cubic AuGaSn (F-43m) by GGA-PBEsol → B_0 80 GPa
cubic C4V3Zr (Pm-3m) by GGA-PBEsol → B_0 285 GPa
orthorhombic GeNbPdSi (Pmn21) by PET-OMat-S (machine-learned potential) → B_0 138 GPa
tetragonal BCaNi3 (P4mm) by SevenNet-l3i5 (machine-learned potential) → B_0 146 GPa
tetragonal Al3Ir2Mg (P4/mmm) by MACE-MPA-0 (machine-learned potential) → B_0 122 GPa
Mo4Se5STe2 (P1) by MACE-MPA-0+D3(BJ) (machine-learned potential) → B_0 53 GPa
trigonal GeInLaSi (P3m1) by MACE-MPA-0 (machine-learned potential) → B_0 62 GPa
RbAgTe (P-6m2) by LDA → B_0 32 GPa